Mg3BN3 (space group P4/mmm), +3.6% shear strain between [110] and [001] by PBE0 → computed min. direct gap 2.272 eV